| Compound | Space group | System | Theory | Result |
|---|---|---|---|---|
| In$_{2}$GaAl$_{3}$N$_{6}$ | Cm | under biaxial strain of +0.75% in the (001) plane | PET-MAD-S 1.6 (machine-learned potential) | total energy per atom referenced to zero strain 1.431 meV per atom; average in-plane normal stress (+ tensile, − compressive) 2.465 GPa |
| TmAgGe | P$\bar{6}$2m | under biaxial strain of -4.5% in the (0001) plane | MACE-MPA-0 (machine-learned potential) | total energy per atom referenced to zero strain 40.93 meV per atom; average in-plane normal stress (+ tensile, − compressive) -7.618 GPa |
| In$_{4}$AlGaAs$_{2}$Sb$_{4}$ | Cm | under biaxial strain of -1% in the (010) plane | PBEsol | total energy per atom referenced to zero strain 1.868 meV per atom; average in-plane normal stress (+ tensile, − compressive) -0.970 GPa |
| GaAlSbBi | P3m1 | under biaxial strain of +0.75% in the (0001) plane | WC | total energy per atom referenced to zero strain 1.024 meV per atom; average in-plane normal stress (+ tensile, − compressive) 0.789 GPa |
| MgCdZn3O5 | R3m | -1.5% biaxial strain in the (10-10) plane | SevenNet-l3i5+D3(BJ) (machine-learned potential) | total energy per atom referenced to zero strain 3.072 meV per atom; average in-plane normal stress (+ tensile, − compressive) -2.531 GPa |
| tungsten disulfide (WS$_{2}$) | - | two-dimensional structure, uniaxially strained in-plane by +1.5%, normal to a shortest lattice vector, remaining dimensions unchanged | PBE | total energy per atom referenced to zero strain 2.872 meV per atom; σ$_{2D}$ (uniaxial, tensile positive) 2.078 N/m |
| AlB2-type titanium diboride | - | under biaxial strain of -2% in the (11$\bar{2}$0) plane | SevenNet-0 (machine-learned potential) | total energy per atom referenced to zero strain 9.802 meV per atom; average in-plane normal stress (+ tensile, − compressive) -9.414 GPa |
| CdMnTe2 | Cm | +1.5% shear strain between [100] and [010] | SevenNet-0+D3(BJ) (machine-learned potential) | total energy per atom referenced to zero strain 0.095 meV per atom; τ$_{shear}$ 0.075 GPa |